Simulation summary

Al substituting for Ga together with added F near the amorphous SiO<sub>2</sub>/amorphous InGaZnO<sub>4</sub> interface (structural model 2) (depth in a-InGaZnO<sub>4</sub> = 2.3 Å, relative to interface 1) was studied in HSE (remark: one site in one model; includes a wider rearrangement of the stack; its depth differs with its charge; not checked against measurements), where its E<sub>b</sub> (positive if bound) vs. interstitial F 7.0 Å into amorphous InGaZnO<sub>4</sub>, E<sub>F</sub> at the valence band maximum of amorphous InGaZnO<sub>4</sub> equals 0.78 eV.